Formula  Space group  System  Functional  Remark  ²⁹Si HFC Axx (principal value of smallest magnitude) [MHz]  ²⁹Si A-tensor principal component of second-largest magnitude [MHz]  Largest-magnitude principal value of the ²⁹Si hyperfine tensor [MHz]
4H-SiC  P63mc  Ti on Si's site next to interstitial N, 4H polytype, charge 0, spin 1/2, on the quasi-cubic site of Si, about Cs symmetry, nucleus: Si with 1 N at 1.67 Å and 3 C at 1.85 to 1.86 Å, 1.67 Å from the atom with the most spin  HSE06 hybrid DFT  the isotropic part lacks core polarization  21.2  21.3  22.0